First-principles data

With HSE06 on r2SCAN geometries, we obtain for an O atom (bonded to 2 In and 1 Ga; 3.85 Å from the defect) at interstitial H (charge -1; as H on metal; nearest metals Zn at 1.7 Å, In at 1.8 Å, Ga at 3.0 Å, Zn at 3.0 Å and Ga at 3.5 Å) in a-InGaZnO₄ (cooling rate 270 K/ps) (remark: such values missed their lab check; a learned potential made the glass; usually not the lowest form at this charge) a ¹⁷O quadrupolar coupling constant C_Q of 5.72 MHz.